Computed values

r²SCAN + Boltzmann transport with a constant mean free path run on SrIrIn4 (Pmma), r2SCAN structure, axes b < c < a (remark: this method missed its lab check) finished: apparent carrier conc. n_Hall at 295 K (from magnitude of avg. R_H) = 0.787 ×10²² cm⁻³, μ_Hall/ℓ (T = 295 K, MFP ℓ in nm) = 2.62 cm2/V·s
r²SCAN + Boltzmann transport with a constant mean free path run on Zr3O (R32), r2SCAN structure (remark: this method missed its lab check; the bands' parts of the mean Hall coefficient nearly cancel, so unequal scattering could change even its sign; so anisotropic that a polycrystal's value can lie far from the mean) finished: apparent carrier conc. n_Hall at 295 K (from magnitude of avg. R_H) = 2.33 ×10²² cm⁻³, μ_Hall/ℓ (T = 295 K, MFP ℓ in nm) = 0.636 cm2/V·s
r²SCAN + Boltzmann transport with a constant mean free path run on LuNiSn (Pnma), r2SCAN structure, axes b < a < c (remark: this method missed its lab check) finished: apparent carrier conc. n_Hall at 295 K (from magnitude of avg. R_H) = 2.71 ×10²² cm⁻³, μ_Hall/ℓ (T = 295 K, MFP ℓ in nm) = 1.35 cm2/V·s
r²SCAN + spin-orbit coupling + Boltzmann transport with a constant mean free path run on Sb (Pm-3m), r2SCAN structure (remark: the same calculation in r2SCAN missed its lab check; without dispersion, so weakly bound layers or chains may lie too far apart; the lattice has imaginary phonons at 295 K in one or more functionals) finished: apparent carrier conc. n_Hall at 295 K (from magnitude of avg. R_H) = 40.9 ×10²² cm⁻³, μ_Hall/ℓ (T = 295 K, MFP ℓ in nm) = 0.205 cm2/V·s